| Formula | Symmetry | System | Theory | Remark | Result |
|---|---|---|---|---|---|
| TlLuSe2 | R-3m | temperature: 300 K | r²SCAN+rVV10 | - | phononic part of the thermal conductivity for heat flow along the crystallographic a axis 1.7 W/mK; b-direction phonon thermal conductivity kph 1.7 W/mK; lattice thermal conductivity along the c axis 1.3 W/mK |
| BaSr2Fe2O6 | I4/mmm | temperature: 600 K | r²SCAN+U | - | κph 2.3 W/mK; phonon thermal conductivity of the isotopically pure crystal 2.3 W/mK; lattice contribution to the thermal conductivity with 100 nm grains 2.0 W/mK; lattice thermal diffusivity αL 0.84 mm²/s; ρc_v 2.71 MJ/(m³ K); Cv-weighted anharmonic phonon linewidth as % of frequency 7.9 |
| La3BiS6 | R-3 | temperature: 300 K | r²SCAN+rVV10 | - | phononic part of the thermal conductivity for heat flow along the crystallographic a axis 2.7 W/mK; b-direction phonon thermal conductivity kph 2.7 W/mK; lattice thermal conductivity along the c axis 2.4 W/mK |
| HfZrO4 | I41md | at 300 K | r2SCAN | - | κph 3.0 W/mK; phonon thermal conductivity of the isotopically pure crystal 3.0 W/mK; lattice contribution to the thermal conductivity with 100 nm grains 2.9 W/mK; lattice thermal diffusivity αL 1.1 mm²/s; ρc_v 2.81 MJ/(m³ K); Cv-weighted anharmonic phonon linewidth as % of frequency 6.9 |
| BiAu3O6 | C2/m | at 300 K | r2SCAN | - | κph 3.6 W/mK; phonon thermal conductivity of the isotopically pure crystal 3.6 W/mK; lattice contribution to the thermal conductivity with 100 nm grains 2.8 W/mK; lattice thermal diffusivity αL 1.6 mm²/s; ρc_v 2.26 MJ/(m³ K); Cv-weighted anharmonic phonon linewidth as % of frequency 3.7 |
| TiSn3O8 | Immm | at 600 K | r2SCAN | - | κph 9.7 W/mK; phonon thermal conductivity of the isotopically pure crystal 9.8 W/mK; lattice contribution to the thermal conductivity with 100 nm grains 7.1 W/mK; lattice thermal diffusivity αL 3.0 mm²/s; ρc_v 3.26 MJ/(m³ K); Cv-weighted anharmonic phonon linewidth as % of frequency 3.2 |
| Sc4Te5S | C2/m | temperature: 600 K | r²SCAN+rVV10 | metallic, and in good metals electrons carry most of the heat; the lattice part leaves out scattering by electrons, so may be too high | κph 1.2 W/mK; phonon thermal conductivity of the isotopically pure crystal 1.2 W/mK; lattice contribution to the thermal conductivity with 100 nm grains 0.99 W/mK; lattice thermal diffusivity αL 0.84 mm²/s; ρc_v 1.48 MJ/(m³ K); Cv-weighted anharmonic phonon linewidth as % of frequency 5.7 |
| Bi2OS2 | Cmc2_1 | temperature: 300 K | r2SCAN | - | phononic part of the thermal conductivity for heat flow along the crystallographic a axis 2.0 W/mK; b-direction phonon thermal conductivity kph 0.89 W/mK; lattice thermal conductivity along the c axis 0.93 W/mK |
| ZnMnIrO6 | P-31c | temperature: 600 K | r²SCAN+U | - | κph 4.0 W/mK; phonon thermal conductivity of the isotopically pure crystal 4.0 W/mK; lattice contribution to the thermal conductivity with 100 nm grains 3.1 W/mK; lattice thermal diffusivity αL 1.1 mm²/s; ρc_v 3.64 MJ/(m³ K); Cv-weighted anharmonic phonon linewidth as % of frequency 3.4 |
| Ba3Sr3As4P2 | P-62m | at 300 K | r²SCAN+rVV10 | - | phononic part of the thermal conductivity for heat flow along the crystallographic a axis 2.6 W/mK; b-direction phonon thermal conductivity kph 2.6 W/mK; lattice thermal conductivity along the c axis 2.9 W/mK |
| Ca2NH | Fd-3m | temperature: 300 K | r2SCAN | - | κph 9.2 W/mK; phonon thermal conductivity of the isotopically pure crystal 9.4 W/mK; lattice contribution to the thermal conductivity with 100 nm grains 5.3 W/mK; lattice thermal diffusivity αL 4.7 mm²/s; ρc_v 1.97 MJ/(m³ K); Cv-weighted anharmonic phonon linewidth as % of frequency 2.0 |
| BiMnO3 | C2/c | at 300 K | r²SCAN+U | - | phononic part of the thermal conductivity for heat flow along the crystallographic a axis 2.9 W/mK; b-direction phonon thermal conductivity kph 2.3 W/mK; lattice thermal conductivity along the c axis 2.4 W/mK |
| α-P3N5 | C2/c | temperature: 300 K | r2SCAN | - | phononic part of the thermal conductivity for heat flow along the crystallographic a axis 13 W/mK; b-direction phonon thermal conductivity kph 7.9 W/mK; lattice thermal conductivity along the c axis 12 W/mK |
| Mg2MnSe3 | Imm2 | at 300 K | r²SCAN+rVV10 | - | phononic part of the thermal conductivity for heat flow along the crystallographic a axis 15 W/mK; b-direction phonon thermal conductivity kph 14 W/mK; lattice thermal conductivity along the c axis 14 W/mK |
| CuIrF6 | P-1 | temperature: 300 K | r2SCAN | - | phononic part of the thermal conductivity for heat flow along the crystallographic a axis 5.9 W/mK; b-direction phonon thermal conductivity kph 3.1 W/mK; lattice thermal conductivity along the c axis 7.3 W/mK |
| Ba2GeP2 | P21/c | at 600 K | r²SCAN+rVV10 | - | κph 1.2 W/mK; phonon thermal conductivity of the isotopically pure crystal 1.2 W/mK; lattice contribution to the thermal conductivity with 100 nm grains 0.93 W/mK; lattice thermal diffusivity αL 0.84 mm²/s; ρc_v 1.39 MJ/(m³ K); Cv-weighted anharmonic phonon linewidth as % of frequency 3.9 |